DFT results

Within r2SCAN+rVV10, AgPbAsTe₃ [No. 11] is found to have a calculated electronic band gap of 0.63 eV. Within r2SCAN shifted to the HSE06 gap, Ca₂AgRh₃O₈ [No. 160] is found to have an index of refraction at 589 nm for light polarized perpendicular to the c-axis of 1.90 and a refractive index for 589 nm light polarised parallel to the c-axis of 2.82. Within r2SCAN shifted to the HSE06 gap, BaSnV₂O₈ [No. 147] is found to have a photon energy hν at the 1 per micron onset of direct absorption of 5.08 eV, a calculated absorption onset relative to the band gap of 0.12 eV, a photon energy hν at the 10 per micron onset of direct absorption of 5.30 eV, a direct optical absorption coefficient α at λ = 589 nm of 0.00 per μm and a theoretical maximum power conversion efficiency of a 0.5 μm thick solar cell from direct absorption of 0.0 %. Within DFT (r2SCAN), CuTi₅S₁₀ [No. 2] is found to have a DOS(EF) of 0.37 per eV per atom. Within DFT (r2SCAN), Sc₆Fe₅Al₇ [No. 193] is found to have a N_3d(EF) of Sc in states/(eV·Sc atom) of 0.76, a N_3d(EF) of Fe in states/(eV·Fe atom) of 0.68 and a N_3p(EF) of Al in states/(eV·Al atom) of 0.28. Within DFT (r2SCAN), Ac₃Si₂O₇Cl₃ [No. 4] is found to have a mean Bader charge on actinium atoms of 2.35 e, a mean Bader charge on silicon atoms of 3.31 e, a mean Bader charge on oxygen atoms of -1.62 e and a mean Bader charge on chlorine atoms of -0.78 e. Within DFT (r2SCAN), CaCuAgGe2 [I-4m2] is found to have a perceptual lightness L* of 69, a colour parameter a* of -1, a yellowness (b*) of -4 and a C*ab of 4. Within r2SCAN+rVV10, AuGaTe3 [P-1] is found to have a mean Bader charge on gold atoms of -0.22 e, a mean Bader charge on gallium atoms of 0.66 e and a mean Bader charge on tellurium atoms of -0.15 e. Ba₃RhC₄ [No. 12] was studied in DFT (r2SCAN), where its main component Vzz of the EFG tensor at Rh equals -24.5 ×10²¹ V/m² and its quadrupole asymmetry parameter for rhodium equals 0.14. Within DFT (r2SCAN), SrInAl [C2/m] is found to have an unscreened intraband plasma energy of 2.68 eV, a smallest eigenvalue of the unscreened plasma frequency tensor of 2.07 eV, a position of the lowest plasmon resonance of 11.44 eV, a solar absorptivity of the opaque material of 42 %, a visible transmittance T_vis at a film thickness of 10 nm of 14 % and an energy width ΔE of the hyperbolic window of 0.00 eV. PtIrTe₆ [No. 148] was studied in r2SCAN+rVV10, where its density of states at the Fermi energy including spin-orbit interaction equals 0.35 per eV per atom. SrCaPdZn [R3m] was studied in r2SCAN+rVV10, where its main component Vzz of the EFG tensor at Zn equals 7.50 ×10²¹ V/m², its quadrupole asymmetry parameter for zinc equals 0.00, its magnitude of CQ(Zn) equals 22.1 MHz and its highest ν_NQR(Zn) equals 6.64 MHz. Mg2AuN [R-3m] was studied in DFT (r2SCAN), where its density of states at the Fermi energy including spin-orbit interaction equals 0.17 per eV per atom. CaRuSn2 [Cmcm] was studied in DFT (r2SCAN), where its N_3d(EF) of Ca in states/(eV·Ca atom) equals 0.27, its N_4d(EF) of Ru in states/(eV·Ru atom) equals 0.88, its N_5s(EF) of Sn in states/(eV·Sn atom) equals 0.033 and its N_5p(EF) of Sn in states/(eV·Sn atom) equals 0.35. CsTlGeF6 [P312] was studied in DFT (r2SCAN), where its hole effective mass in the ab plane equals 4.6 m_0 and its c-axis hole effective mass equals 30 m_0. Within DFT (r2SCAN), Gd3Ni2 [C2/m] is found to have a mean Bader charge on gadolinium atoms of 0.97 e and a mean Bader charge on nickel atoms of -1.46 e. AuVTe₄ [No. 12] was studied in r2SCAN+rVV10, where its ΔHf equals -0.24 eV/atom. Np₂ONS [No. 156] was studied in hybrid DFT (HSE06), where its calculated electronic band gap equals 1.15 eV. Mg₂SnN [No. 166] was studied in DFT (r2SCAN), where its energy width ΔE of the hyperbolic window equals 2.30 eV and its average interband ε₂ between 800 and 2500 nm equals 17. Within DFT (r2SCAN), Zr₆P₂S [No. 12] is found to have a 4d orbital population per Zr atom (occupied states) of 3.1, a band center ε_4d − EF of occupied Zr states of -1.97 eV, a 3p orbital population per P atom (occupied states) of 3.7, a band center ε_3p − EF of occupied P states of -4.04 eV, a 3p orbital population per S atom (occupied states) of 4.4 and a band center ε_3p − EF of occupied S states of -6.02 eV. Within hybrid DFT (HSE06), Sr₃MnNb₂O₉ [No. 164] is found to have a calculated electronic band gap of 2.36 eV. Within DFT (r2SCAN), MoGaAl₄ [No. 182] is found to have a 11 component of the elastic stiffness tensor in Voigt notation of 250 GPa, a 12 component of the elastic stiffness tensor in Voigt notation of 64.4 GPa, a 13 component of the elastic stiffness tensor in Voigt notation of 64.5 GPa, a 33 component of the elastic stiffness tensor in Voigt notation of 299 GPa and a 44 component of the elastic stiffness tensor in Voigt notation of 108 GPa. Within DFT (r2SCAN), Y₃MgN [No. 167] is found to have a Drude plasma energy ħΩ_p of 1.06 eV, an RMS Fermi velocity of 1.55 ×10⁵ m/s, a ρλ of 76.1 ×10⁻¹⁶ Ω m², a minimum plasma frequency of 0.99 eV, a Drude plasma energy (maximum over directions) of 1.09 eV and a ρ × λ (best axis) of 72.3 ×10⁻¹⁶ Ω m². Within r2SCAN+rVV10, KTlPuCl₆ [No. 163] is found to have a local magnetic moment on Pu of 3.87 μB.